Simulation summary

formula & symmetry & case & theory & remark & result \\
\hline
Ga$_4$TaNb$_3$O$_{16}$ & C2, No. 5 & - & HSE06 hybrid DFT & - & computed E$_g$ 4.8 eV \\
Ge$_4$STe$_3$ & Cm, No. 8 & neutral Te monovacancy (site 1 of 4), 32-atom cell & HSE06 hybrid DFT & - & mean radial displacement of the defect's first coordination shell (positive outward) -0.349 Å; largest displacement magnitude among host-lattice atoms 1.820 Å \\
Hg$_2$Zn$_2$STe$_3$ & Cm, No. 8 & neutral antisite Te on the Hg sublattice (next to 2 S and 2 Te), 32-atom cell, from the pure elements & optB88-vdW & doubtful: it includes the strain energy of another functional's geometry & energy of formation 1.2 eV \\
CePt (110) surface & Cmcm, No. 63 & 7.2 Å film & DFT (PBEsol) & - & work function φ 2.4 eV \\
Sr$_6$NiPt & P312, No. 149 & - & DFT-LDA & doubtful: it includes the strain energy of another functional's geometry & Sr$_3$Pt–Sr$_3$Ni mixing energy (P6322 endmembers as reference) 0.825 meV/atom \\
CsRbOsO4 & I-4 & - & mBEEF & - & computed E$_g$ 1.4 eV \\
CaScIn$_6$ & P4/mmm, No. 123 & neutral Ca self-interstitial, 32-atom cell, from the pure elements & mBEEF & doubtful: it includes the strain energy of another functional's geometry & energy of formation 1.9 eV \\
α-CuAlBr4 & P-42c & - & GAM & doubtful: it includes the strain energy of another functional's geometry & enthalpy of formation -0.8 eV atom⁻¹ \\